Simulation summary

Task: estimate the B3LYP-D4/C-PCM with no outer waters result for [Pb(C2H3O2)2(H2O)](aq) (roughly square pyramidal, singlet, ligand bound by 4 carboxyl O; ligand, in any protonation state: acetate).
Answer: shortest Pb–O bond distance to the ligand's carboxyl O 2.400 Å, Pb–O(ligand carboxyl) bond length (max.) 2.758 Å and distance between lead and the coordinated water oxygen 2.622 Å